Computed values

MoCaSiO₅ (C2/c), Al-on-Si substitution, 1-in-4 replacement; r2SCAN; substitution energy: -0.2 eV
CuNb₄Si (P4/mcc), Pd-on-Cu substitution, 1-in-8 replacement; PET-OMat-S (machine-learned potential); substitution energy: -0.4 eV
Ga7P4Sb3 (Cm), As substituting for Sb (site 1 of 3), 1 in 9; LDA (remark: doubtful: it includes the strain energy of another functional's geometry); substitution energy: -0.6 eV
orthorhombic SnPd₂, W-on-Sn substitution, 1-in-8 replacement; rev-vdW-DF2 (remark: doubtful: it includes the strain energy of another functional's geometry); substitution energy: 2.1 eV
AgCa₂Si₃ (Fmmm), Pt-on-Ag substitution, 1-in-4 replacement; PBEsol; substitution energy: -1.8 eV
Ti3Cu3O (Fd-3m), Bi substituting for Ti, 1 in 12; r2SCAN; substitution energy: 2.3 eV
sulphotsumoite (Bi₃Te₂S), Ti-on-Bi substitution (next to 3 Bi), 1-in-18 replacement; rVV10; substitution energy: 1.3 eV
anti-CdI2-type tantalum hemicarbide, Au-on-Ta substitution, 1-in-18 replacement; r2SCAN+SOC; substitution energy: 3.6 eV
ordered Hf₀.₅Zr₀.₅TaGe (I4mm), W-on-Ta substitution, 1-in-10 replacement; r2SCAN; substitution energy: 0.3 eV
tetragonal germania, Co-on-Ge substitution, 1-in-8 replacement; PBEsol; substitution energy: 2.7 eV
CoTa₄P (P4/mcc), C-on-P substitution, 1-in-4 replacement; r2SCAN+rVV10; substitution energy: 2.5 eV
β-tellurium trioxide, Ca-on-Te substitution, 1-in-8 replacement; PBEsol; substitution energy: 2.9 eV
In₂Zr₉Sc (P4/mmm), Sn-on-In substitution, 1-in-4 replacement; LDA (remark: doubtful: it includes the strain energy of another functional's geometry); substitution energy: -0.5 eV
C15 Laves phase V₂Ta, Mn-on-vanadium substitution, 1-in-16 replacement; PBEsol; substitution energy: -1.1 eV
rubidium cobalt trichloride (P6₃/mmc), Bi-on-Co substitution, 1-in-6 replacement; r2SCAN (remark: doubtful: it includes the strain energy of another functional's geometry); substitution energy: 0.7 eV
RhInNa₂O₄ (P2/m), Ca-on-Na substitution (site 1 of 2), 1-in-8 replacement; r2SCAN; substitution energy: -1.3 eV